Simulation summary

Calculations on a neutral missing Y atom (v(Y)) in YTlSeTe (space group R3m) (28-atom cell, from the pure elements) with PET-OMat-S (machine-learned potential) yield a ΔEf of 6.10 eV.

With r2SCAN, we obtain for a neutral missing Si atom (v(Si)) (site 1 of 3) in Ge3Si (space group P3) (72-atom cell, Ge-rich) (remark: doubtful) a ΔEf of 2.79 eV.

Calculations on a neutral missing Ta atom (v(Ta)) (site 2 of 2) in Ta3NbW4 (space group Pmmm) (32-atom cell, from the pure elements) with PBEsol yield a ΔEf of 5.13 eV.

Calculations on a neutral missing C atom (v(C)) (site 3 of 4) in Hf2Zr5C7 (space group R-3m) (42-atom cell, from the pure elements) with r²SCAN+SOC (remark: doubtful: it includes the strain energy of another functional's geometry) yield a ΔEf of 1.21 eV.